Calculated properties

Crystal	Space group	System	Theory	Remark	Result
rhombohedral Ni2BaAs2O8	R-3	Ge_As, 1 out of 8	r2SCAN+rVV10	-	total magnetization of the cell 15 Bohr magnetons; maximum spin magnetic moment on a single atom 1.682 Bohr magnetons
PtSnO4	-	Va_Sn⁰ in a sheet, 36-atom supercell	r2SCAN+D3(BJ)-ATM	-	total magnetization of the cell 4 Bohr magnetons; maximum spin magnetic moment on a single atom 0.409 Bohr magnetons
FeSi2	Cmce	Li substituting for Si (site 1 of 2), 1 in 16	r2SCAN+rVV10	doubtful: the moment doesn't fit the electron count, so bands are partly filled on this k-mesh	total magnetization of the cell 2.852 Bohr magnetons; maximum spin magnetic moment on a single atom 1.560 Bohr magnetons
monoclinic Ca3Li4Si2N6	C2/m	Va_Ca⁰ (12-fold site), 30-atom supercell	r2SCAN	-	total magnetization of the cell 2 Bohr magnetons; maximum spin magnetic moment on a single atom 0.214 Bohr magnetons
monoclinic HgCd3Se4	Pm	Au_Cd (site 1 of 3), 1 out of 12	DD-RSH-CAM	doubtful	total magnetization of the cell 1 Bohr magnetons
Mn8N	Fm-3m	P substituting for N, 1 in 4	HSE06	-	total magnetization of the cell 118.2 Bohr magnetons; maximum spin magnetic moment on a single atom 4.024 Bohr magnetons
orthorhombic VMgO3	Cmcm	N_O (2-fold site), 1 out of 24	r2SCAN	-	total magnetization of the cell 7 Bohr magnetons; maximum spin magnetic moment on a single atom 0.790 Bohr magnetons
rhombohedral Zn3Sc2O6	R3m	Va_Zn⁰ (site 3 of 3), 44-atom supercell	r2SCAN-L	-	total magnetization of the cell 1.998 Bohr magnetons; maximum spin magnetic moment on a single atom 0.333 Bohr magnetons
rhombohedral GaIn2N3	R3	Va_Ga⁰ (site 2 of 2), 24-atom supercell	PBEsol+SOC	doubtful: the moment doesn't fit the electron count, so bands are partly filled on this k-mesh	total magnetization of the cell 2.487 Bohr magnetons; maximum spin magnetic moment on a single atom 0.503 Bohr magnetons; magnitude of the largest atomic orbital magnetic moment 0.002 Bohr magnetons
Hf2FeIr	P4/mmm	neutral Fe-on-Ir antisite, 32-atom cell	LDA	doubtful	total magnetization of the cell 5.717 Bohr magnetons
rhombohedral RuFrF6	R-3m	Va_F⁰, 24-atom supercell	r2SCAN+D3(BJ)-ATM	-	total magnetization of the cell 8 Bohr magnetons; maximum spin magnetic moment on a single atom 1.832 Bohr magnetons
monoclinic ZnRbI3	C2/m	I_i⁰, 30-atom supercell	PBEsol	-	total magnetization of the cell 1 Bohr magnetons; maximum spin magnetic moment on a single atom 0.460 Bohr magnetons